{"compound": "silicon replacing Hf at the (101) twin boundary in monoclinic HfO2", "system": "most stable site, charge 0, one solute atom per 0.82 nm²", "method": "r2SCAN", "shortest Si-O distance from the solute [Å]": 1.67, "Bader charge of the Si solute [e]": 3.30, "Voronoi volume of the Si solute [Å³]": 7.0}